| crystal | space group | system | theory | remark | result |
|---|---|---|---|---|---|
| low-density a-InGaZnO4 (ρ = 4.75 g/cm³) | - | Zn atom (bonded to 4 O at 1.90 to 2.17 Å), sample 8, generated by quenching, no defect introduced | r2SCAN | such values missed their lab check; a learned potential made the glass | quadrupole coupling C_Q of ⁶⁷Zn 34.3 MHz; field-gradient asymmetry η 0.79 |
| tungsten monocarbide | P-6m2, no. 187 | Ni incorporated on the C sublattice (NiC) | PBEsol on r2SCAN geometries | not checked against measurements | solution energy (against bulk Ni and diamond) 5.50 eV |